Computed values

formula & space group & functional & result \\
\hline
NiPt$_{8}$Y$_{3}$ & Cm, no. 8 & r2SCAN meta-GGA & N(E$_{F}$) with SOC 0.62 per eV per atom; E$_{coh}$ with spin-orbit coupling 5.73 eV/atom \\
LaY$_{11}$ & P6/mmm, no. 191 & r2SCAN meta-GGA & logarithmic volume derivative of the magnetic moment 1.11; bulk modulus (K) 36.9 GPa \\